Computed values

DFT (r2SCAN) run on H2O impurity (one molecule, intact or as two OH) in amorphous 1:1:2 In-Ga-Zn oxide, Fermi level at the conduction band minimum, versus a gas-phase water molecule (remark: a learned potential made the glass; not checked against measurements, and a related check on crystals missed; without dispersion) finished: formation-energy standard deviation over sites beside voids, charge 0, dissociated as 2 OH = 0.35 eV
HISS run on molecular N₂ interstitial defect in amorphous GaZnO (Ga/Zn = 1/5), E_C − E_F = 0 eV, reference: N₂(g) (remark: a learned potential made the glass; not checked against measurements; without dispersion) finished: standard deviation of the defect formation energy over void-adjacent sites (q = 0) = 0.38 eV